First-principles data

cubic Hf2RuCu (space group Fm-3m) by PET-OMat-S (machine-learned potential) -> lowest zone-centre optic mode frequency (negative when imaginary) 101.7 cm⁻¹
tetragonal scandium vanadate (space group I4_1/amd), constrained to the DyVO4 lattice by MACE-MPA-0 (machine-learned potential) -> lowest zone-centre optic mode frequency (negative when imaginary) -142.9 cm⁻¹
rhombohedral PbCd5S6 (space group R3) by HSE06 -> lowest zone-centre optic mode frequency (negative when imaginary) 37.74 cm⁻¹
spinel titanium(IV) sulfide, [110]–[001] shear strain: +4.5% by PET-OMat-S (machine-learned potential) -> lowest zone-centre optic mode frequency (negative when imaginary) -82.05 cm⁻¹
hexagonal CuTiSn (space group P6_3mc) by r²SCAN -> lowest zone-centre optic mode frequency (negative when imaginary) 83.02 cm⁻¹
β-selenium(IV) oxide, (001) in-plane biaxial strain of +1.6%, no out-of-plane cell relaxation by HSE06+D3(BJ) -> lowest zone-centre optic mode frequency (negative when imaginary) 36.94 cm⁻¹
NbPd (space group Pmma) by PBEsol -> lowest zone-centre optic mode frequency (negative when imaginary) 76.23 cm⁻¹
orthorhombic SrZn2GaGe (space group Imm2) by PET-MAD-S 1.6 (machine-learned potential) -> lowest zone-centre optic mode frequency (negative when imaginary) 63.77 cm⁻¹